{"formula": "YIrPdIn", "sg": "F-43m", "xc": "r2SCAN meta-GGA", "states at Fermi level with spin-orbit coupling [per eV per atom]": 0.50}